DFT results

- reduced-density amorphous InGaZnO4 (ρ = 5.53 g cm⁻³), O atom (bonded to 1 In and 3 Zn; to 2 In and 2 Zn without the defect; 2.71 Å from the defect) at interstitial H (charge +1; as a hydroxyl; nearest metals Zn at 2.3 Å, Ga at 2.4 Å, Zn at 2.8 Å, Zn at 2.9 Å and Zn at 3.1 Å): r2SCAN meta-GGA (remark: not checked against measurements; a learned potential made the glass; without the cell's charged background, about 0.2 eV higher per unit of positive charge; with the core hole its sign may differ) O 1s BE shift (initial state only) vs. mean O BE of the defect-free film 0.05 eV, initial-state O 1s core-level shift (CLS) from the same atom's binding energy in the pristine structure 0.24 eV